Simulation summary

HSEsol gives I substituting for Te (ITe) (next to 3 Be and 1 Cd) in BeCd₂Te₃ (#156) (1 in 12) a computed widest DOS gap near the Fermi level EF of 0.465 eV and a computed energy gap between occupied and unoccupied states of 0.000 eV.

DFT-r2SCAN predicts that a neutral N-site vacancy (VN) (site 5 of 6) in Ga₅InN₆ (#156) (48-atom cell) has a computed widest DOS gap near the Fermi level EF of 1.433 eV and a computed energy gap between occupied and unoccupied states of 0.000 eV.

HSE06@PBE gives beta-sodium disulfide a computed widest DOS gap near the Fermi level EF of 2.303 eV and a computed energy gap between occupied and unoccupied states of 2.303 eV.

HSE03 gives Ag substituting for Sr (AgSr) in SrMgSe₂ (#166) (under -1.5% of biaxial strain in the (0001) plane ({111} on the underlying cubic axes), 1 in 7) a computed widest DOS gap near the Fermi level EF of 2.705 eV, a computed energy gap between occupied and unoccupied states of 0.000 eV, a total magnetic moment per cell of 1 μ_B and a highest spin magnetic moment among all atomic sites of 0.063 μ_B.

vdW-DF-C09 gives LaScBiAlO6 (R3) a computed widest DOS gap near the Fermi level EF of 2.455 eV and a computed energy gap between occupied and unoccupied states of 2.455 eV.

DFT (LDA) predicts that F substituting for O (FO) (next to 1 Hf and 2 Ti) in Hf₃Ti₃N₄O₆ (#38) (1 in 18) has a computed widest DOS gap near the Fermi level EF of 1.996 eV and a computed energy gap between occupied and unoccupied states of 0.000 eV.

WC predicts that InAlSb2 (P-4m2) has a computed widest DOS gap near the Fermi level EF of 0.387 eV and a computed energy gap between occupied and unoccupied states of 0.387 eV.

HSE06@PBE predicts that S substituting for Te (STe) (next to 3 Bi) in a sheet of GeBi₂Te₄ (1 in 16) has a computed widest DOS gap near the Fermi level EF of 0.656 eV and a computed energy gap between occupied and unoccupied states of 0.656 eV.

GFN1-xTB (tight binding) gives a neutral Si-on-Ge antisite (SiGe) (site 4 of 5) in ordered Si₀.₅Ge₀.₅ (#44) (50-atom cell) a computed widest DOS gap near the Fermi level EF of 0.238 eV and a computed energy gap between occupied and unoccupied states of 0.238 eV. Experiment gives Si0.5Ge0.5 (alloy, amorphous) an optical gap of 1.43 eV (film, hydrogenated a-Si,Ge:H, about 50 at.% Ge, magnetron sputtered, Tauc plot).

DFT-HSE06 gives a neutral Br-on-I antisite (BrI) in ordered LaI₁.₅Br₁.₅ (#143) (24-atom cell) a computed widest DOS gap near the Fermi level EF of 3.734 eV and a computed energy gap between occupied and unoccupied states of 3.734 eV.

SCAN gives MgScSe₂I (#119) a computed widest DOS gap near the Fermi level EF of 2.197 eV and a computed energy gap between occupied and unoccupied states of 2.197 eV.

DFT-HSE06 predicts that a neutral Sn-site vacancy (VSn) (site 1 of 3) in ordered Sn₀.₅Si₀.₅C (#156) (36-atom cell) (remark: doubtful: the moment doesn't fit the electron count, so bands are partly filled on this k-mesh) has a computed widest DOS gap near the Fermi level EF of 0.371 eV, a computed energy gap between occupied and unoccupied states of 0.000 eV, a total magnetic moment per cell of 3 μ_B and a highest spin magnetic moment among all atomic sites of 0.411 μ_B.